First-principles data

According to HSE06, Be on C's site next to Si on C's site in C in Fd-3m (charge -1, spin 1/2, about C3v symmetry, nucleus: C with 3 C at 1.51 to 1.53 Å and 1 Be at 1.61 Å, 2.51 Å from the atom with the most spin, mean of 3 alike) has a ¹³C isotropic hyperfine parameter a_iso of 19.1 MHz, a b(¹³C) (where A∥ = a + 2b) of 7.65 MHz, a N↑ − N↓ in the atom's Voronoi cell of 0.061 electrons, a s-orbital spin population in the atom's PAW sphere of 0.004 electrons and a p-orbital spin population in the atom's PAW sphere of 0.036 electrons.

According to DD-PBE0 on HSE06 geometries, beryllium at the silicon position (Be_Si) in 3C-silicon carbide in F-43m (3C polytype, charge -1, spin 1/2, about C3v symmetry, nucleus: C with 1 Be at 1.82 Å and 3 Si at 1.85 to 1.86 Å, 3.22 Å from the atom with the most spin, mean of 3 alike) has a ¹³C isotropic hyperfine parameter a_iso of 8.54 MHz, a b(¹³C) (where A∥ = a + 2b) of 4.24 MHz and a N↑ − N↓ in the atom's Voronoi cell of 0.038 electrons.